First-principles data

HSE06 ΔSCF on r²SCAN+rVV10 geometries run on bare AlN(10-10), surface Al atom (bonded to 3 N, and to C of the adsorbate; level with the adsorbate-free surface's top heavy atom) beside reacted AlEt3 (split into C4H10Al (on Al and N) and C2H5 (on Al)), coverage 1.08 per nm² (remark: its lab check passed, but had no case like this; other products may be lower) finished: Al 2p3/2 CLS relative to the substrate component = 0.92 eV
r²SCAN ΔSCF on r²SCAN+rVV10 geometries run on amorphous Al2O3 bearing 7.2 OH groups per square nanometer, surface Al atom (bonded to 5 O, and to N of the adsorbate; 1.9 Å below the adsorbate-free surface's top heavy atom) beside intact adsorbed EtNH2, 0.90 nm⁻² coverage (remark: one small patch, and a learned potential made the glass; the surface is metastable, as it has a lower form) finished: Al 2p3/2 CLS relative to the substrate component = 0.51 eV, Al 2p3/2 core-level shift excluding final-state screening, relative to the same line of the substrate = 0.42 eV, final-state component of the Al 2p3/2 CLS (referenced to the substrate line) = 0.09 eV